DFT results

Q: What does DFT (LDA) give for a sheet of WSSe [R3m] (1 layer)?
A: The energy of cleavage is 0.22 J/m^2.

Task: estimate the PET-OMat-S+D3(BJ) (machine-learned potential) result for an isolated sheet of Bi2Te2Se [R-3m, rhombohedral] (1L).
Answer: energy of cleavage 0.40 J/m^2